Formula & Space group & Case & lab value & Method & Remark & Result \\
\hline
Cu2ZnHfS4 & I-42m & - & - & r2SCAN meta-GGA & signs depend on the cell's orientation & piezoelectric stress coefficient (e14) 0.07 C/m²; piezoelectric stress coefficient (e36) 0.12 C/m² \\
Ba3In4O9 & R32 & electrons & - & HSE06+SOC & - & Seebeck coefficient at 900 K (doping 1e+18 per cm³) -473 μV/K; Seebeck coefficient at 900 K (doping 1e+19 per cm³) -278 μV/K; Seebeck coefficient at 900 K (doping 1e+20 per cm³) -111 μV/K \\
tetragonal SrHfO3 & I4/mcm & - & - & r2SCAN meta-GGA & has imaginary modes; without LO-TO splitting & top optical phonon 830 cm-1 \\
cubic perovskite PbZrO3 & - & - & PbZrO3 (orthorhombic (I), Pbam): bulk modulus = 154 GPa (Birch-Murnaghan fit with K' fixed at 4, high-pressure X-ray diffraction) & r2SCAN meta-GGA & - & bulk modulus 171 GPa \\
CoPt3 & Pm-3m & - & - & r2SCAN meta-GGA & - & mean linear thermal expansion at 300 K 9.5 ppm/K; mean linear thermal expansion from 300 to 1000 K 9.8 ppm/K; fully quasi harmonic thermal expansion at 300 K 10.2 ppm/K; mean Gruneisen parameter at 300 K 2.44; thermal pressure at 300 K 6.8 MPa/K; zero point swelling 0.30 % of volume \\
Zn4Se3S & R3m & - & - & r2SCAN meta-GGA & - & mean linear thermal expansion (100 K) 3.6 ppm/K; mean linear thermal expansion (200 K) 6.8 ppm/K; mean linear thermal expansion (300 K) 7.8 ppm/K; mean linear thermal expansion (400 K) 8.1 ppm/K; mean linear thermal expansion (500 K) 8.3 ppm/K; mean linear thermal expansion (700 K) 8.4 ppm/K \\
Sr6N2Te3 & I4/mmm & - & - & r2SCAN+rVV10 & - & mean on site force constant (Sr) 81 N/m; mean on site force constant (N) 114 N/m; mean on site force constant (Te) 59 N/m \\
BaSr3Sn4O12 & Pm & - & - & r2SCAN meta-GGA & - & spontaneous polarisation 1.5 μC/cm²; switching barrier upper bound 8.5 meV/atom; polar well depth upper bound 8.5 meV/atom; ideal switching field upper bound 108 MV/cm; non-polar reference's energy above the crystal 8.5 meV/atom \\
RbLa2NbO6 & C2/m & at T = 300 K & - & r2SCAN meta-GGA & - & lattice thermal conductivity within one 100 nm grain (a) 2.4 W/(m K); lattice thermal conductivity within one 100 nm grain (b) 3.0 W/(m K); lattice thermal conductivity within one 100 nm grain (c) 1.9 W/(m K) \\
Pd2In2O7 & Fd-3m & - & - & HSE06 hybrid DFT & - & electronic permittivity 7.19; refractive index 2.68; birefringence 0.000; reflectance below the gap 0.209; electronic polarisability 19.8 Å³ per formula unit \\
Sc5As4S & Immm & - & - & r2SCAN meta-GGA & - & resistivity at 300 K (a) 18 μΩ cm; resistivity at 300 K (b) 18 μΩ cm; resistivity at 300 K (c) 18 μΩ cm \\
Bi2CuO4 & I4cm & at T = 600 K & - & r2SCAN meta-GGA & - & frequency below which heat is carried in 100 nm grains (50%) 44 cm-1; frequency below which heat is carried in 100 nm grains (90%) 266 cm-1 \\
Zn5Al2S8 & I-4m2 & at T = 600 K & - & r2SCAN meta-GGA & - & frequency below which heat is carried in 100 nm grains (50%) 59 cm-1; frequency below which heat is carried in 100 nm grains (90%) 105 cm-1 \\
K4ZnAs2 & R-3m & holes & - & HSE06+SOC & - & Seebeck coefficient at 600 K (doping 1e+18 per cm³) 801 μV/K; Seebeck coefficient at 600 K (doping 1e+19 per cm³) 602 μV/K; Seebeck coefficient at 600 K (doping 1e+20 per cm³) 404 μV/K; Seebeck coefficient at 600 K (doping 1e+21 per cm³) 202 μV/K \\
Ca4BiNTe & Cmcm & at T = 600 K & - & r2SCAN+rVV10 & - & lattice thermal conductivity within one 100 nm grain (a) 1.5 W/(m K); lattice thermal conductivity within one 100 nm grain (b) 0.72 W/(m K); lattice thermal conductivity within one 100 nm grain (c) 1.5 W/(m K) \\
In3SbTe2 & Immm & - & - & PBEsol+SOC & - & resistivity rise at 300 K 0.34 % per K; resistivity at 77 K 3.3 μΩ cm; resistivity of 8nm wire along best of three axes at 300 K 25 μΩ cm; current weighted mean free path at 300 K 11 nm; Drude lifetime at 300 K 9.1 fs; electronic thermal conductivity by Wiedemann Franz at 300 K 47 W/(m K) \\
CaSn2Te3 & Immm & - & - & r2SCAN+rVV10 & without LO-TO splitting & top optical phonon 175 cm-1 \\
Hf2ZrNiPd3As4 & Pm & holes & - & r2SCAN+SOC & The undoped crystal's own electrons and holes change the coefficient by 10 μV/K or more up to 10²⁰ per cm³ at 300 K, up to 10²¹ at 600 K and up to 10²¹ at 900 K, and the second set's often at heavier doping and lower temperature too. Those values, of which some even have their sign reversed, hang on the overlap, and on giving electrons and holes the same relaxation time. r2SCAN can close a real gap. HSE06 gives these bands no gap & Seebeck coefficient at 300 K (doping 1e+18 per cm³) -5 μV/K; Seebeck coefficient at 300 K (doping 1e+19 per cm³) -4 μV/K; Seebeck coefficient at 300 K (doping 1e+20 per cm³) 1 μV/K; Seebeck coefficient at 300 K (doping 1e+21 per cm³) 30 μV/K \\
β-NiUO4 & - & - & - & r2SCAN+U & - & isochoric specific heat at 298 K 0.332 J/(g K) \\
Ba2SrAl2As4 & C2/m & at T = 300 K & - & r2SCAN+rVV10 & - & lattice thermal conductivity 2.6 W/(m K); isotopically pure lattice thermal conductivity 2.6 W/(m K); lattice thermal conductivity in 100 nm grains 1.8 W/(m K); lattice thermal diffusivity 1.9 mm²/s; isochoric heat capacity 1.40 MJ/(m³ K); heat capacity weighted anharmonic linewidth percent of frequency 1.5 \\
Mg4B6O13 & I-43m & holes & - & HSE06+SOC & The holes are so heavy that they may hop rather than move in bands, which the calculation assumes & Seebeck coefficient at 300 K (doping 1e+18 per cm³) 822 μV/K; Seebeck coefficient at 300 K (doping 1e+19 per cm³) 623 μV/K; Seebeck coefficient at 300 K (doping 1e+20 per cm³) 425 μV/K; Seebeck coefficient at 300 K (doping 1e+21 per cm³) 227 μV/K \\
BaAg2Hg2O4 & P4/nbm & - & - & r2SCAN meta-GGA & without LO-TO splitting & top optical phonon 575 cm-1 \\
Zn2GeSiAs4 & I-4 & at T = 300 K & - & r2SCAN meta-GGA & - & lattice thermal conductivity 19 W/(m K); isotopically pure lattice thermal conductivity 20 W/(m K); lattice thermal conductivity in 100 nm grains 7.3 W/(m K); lattice thermal diffusivity 11 mm²/s; isochoric heat capacity 1.73 MJ/(m³ K); heat capacity weighted anharmonic linewidth percent of frequency 0.54 \\
Y2AgP2O & C2/m & holes & - & HSE06+SOC & - & highest power factor over relaxation time (300 K) 10 ×10¹⁰ W/(m K² s); highest power factor over relaxation time (600 K) 25 ×10¹⁰ W/(m K² s); highest power factor over relaxation time (900 K) 40 ×10¹⁰ W/(m K² s) \\
CuIn5Se8 & F-43m & at T = 300 K & - & r2SCAN+rVV10 & - & frequency below which heat is carried in 100 nm grains (50%) 35 cm-1; frequency below which heat is carried in 100 nm grains (90%) 94 cm-1 \\
TiPt5Ga & P4/mmm & - & - & r2SCAN meta-GGA & - & plasma energy (a) 4.5 eV; plasma energy (c) 3.1 eV \\
LaNiB3O7 & Cmme & - & - & r2SCAN+U & - & highest phonon frequency 1343 cm-1; highest longitudinal phonon frequency at gamma 1329 cm-1; mean phonon frequency 566 cm-1; Debye temperature of the mean phonon frequency 1085 K; widest phonon gap 0 cm-1; zero point energy 105.2 meV/atom \\
FeIn2S4 & I-42m & at T = 600 K & - & r2SCAN+rVV10 & - & frequency below which heat is carried in 100 nm grains (50%) 46 cm-1; frequency below which heat is carried in 100 nm grains (90%) 81 cm-1 \\
NiIn2S4 & Imma & - & - & r2SCAN meta-GGA & - & rms displacement along one axis at 298 K (Ni) 0.095 Å; rms displacement along one axis at 298 K (In) 0.096 Å; rms displacement along one axis at 298 K (S) 0.091 Å \\
Na4PbO4 & P-1 & at T = 300 K & - & r2SCAN meta-GGA & - & lattice thermal conductivity within one 100 nm grain (a) 1.8 W/(m K); lattice thermal conductivity within one 100 nm grain (b) 1.9 W/(m K); lattice thermal conductivity within one 100 nm grain (c) 1.6 W/(m K) \\
AgSH & Aem2 & - & - & r2SCAN+rVV10 & - & mean on site force constant (Ag) 97 N/m; mean on site force constant (H) 136 N/m; mean on site force constant (S) 223 N/m \\
MnIn2SeS3 & P1 & at T = 600 K & - & r2SCAN+rVV10 & - & frequency below which heat is carried in 100 nm grains (50%) 38 cm-1; frequency below which heat is carried in 100 nm grains (90%) 72 cm-1 \\